Simulation summary

Formula & Symmetry & System & Method & Remark & Result \\
\hline
α-Al2O3 & R-3c & Cl migration by the vacancy mechanism, path: the lowest for long-range travel within one plane, on O's site, paired with a vacancy of O, charge +1 & r²SCAN & a doubtful electronic state; not checked against measurements & diffusion barrier 4.82 eV \\
Ti adatom on Al/Ti-terminated L10 TiAl(110) & - & ideal bulk termination & RPBE & the same calculation in r2SCAN missed its lab check on pure metals' adatoms; its lowest form is Ti on Al's site plus Al adatom; uses lower magnetic states in which it wasn't relaxed & migration barrier along [1$\bar{1}$0] 1.01 eV; E$_{f}$ + E$_{m}$, diffusion ∥ [1$\bar{1}$0], stoichiometric, 300 °C 2.50 eV; saddle-point energy for migration along [1$\bar{1}$0] relative to the path's lowest metastable state 1.00 eV; energy barrier to migration at right angles to [1$\bar{1}$0] 1.01 eV; ΔE$_{f}$ + ΔE$_{m}$ for diffusive transport perpendicular to [1$\bar{1}$0], stoichiometric crystal at 300 °C 2.50 eV; E$_{TS}$ − E(lowest metastable state) on the migration path across [1$\bar{1}$0] 1.00 eV \\
cuprite (copper(I) oxide) & - & H interstitial migration, path: the lowest for long-range travel, charge +1 & GGA-PBEsol & not checked against measurements & diffusion barrier 0.28 eV; pressure derivative of the migration barrier, dE_m/dP 1.3 Å3; rate of change of the diffusion barrier with equibiaxial tensile strain in the (001) plane, lowest value over orientations -15 meV/%; highest slope of migration energy vs. tensile biaxial strain in the (001) plane among hop orientations 4 meV/%; smallest signed change in migration barrier per unit tensile strain over all orientations, uniaxial stress along [110] -3 meV/%; maximum strain derivative of the migration barrier over orientations, uniaxial stress along [110] (tensile strain positive) 1 meV/% \\
beta-silicon nitride & - & Sn interstitial migration, path: the lowest for long-range travel along one line, charge +2 & r²SCAN & not checked against measurements & diffusion barrier 0.08 eV; pressure derivative of the migration barrier, dE_m/dP 0.2 Å3; ∂E$_{m}$/∂ε$_{biax}$ in the (001) plane, tensile strain positive -11 meV/%; change in migration barrier per unit tensile strain, uniaxial stress along [100] -3 meV/% \\
diffusion of the O vacancy along the (001) twin boundary in monoclinic HfO2 & - & q = +2 e & GGA-PBEsol & not checked against measurements; no finite-size charge correction & migration barrier along [100] 1.35 eV; migration barrier along [010] 1.17 eV; lowest-direction migration energy relative to bulk 0.39 eV \\
the Rh vacancy on Al-terminated CsCl-type RhAl(210) & - & ideal cut, lowest-energy termination & RPBE & the same calculation in r2SCAN missed its lab check on pure metals' adatoms & migration barrier along [001] 1.73 eV; E$_{f}$ + E$_{m}$, diffusion ∥ [001], stoichiometric, 300 °C 2.59 eV \\
the Cu vacancy on Al/Cu-terminated C2/m CuAl(20-1) & - & top atoms shifted to the lowest form found in the cut's own cell, cell with β = 125° & RPBE & the same calculation in r2SCAN missed its lab check on pure metals' adatoms; this form of the face wouldn't be stable in equilibrium & migration barrier along [0$\bar{1}$0] 0.65 eV \\
ruthenium metal & P6$_{3}$/mmc & Ru diffusion via vacancies, diffusion of a constituent element & optB86b-vdW on r²SCAN geometries & not checked against measurements & E$_{m}$ (3D) 2.29 eV \\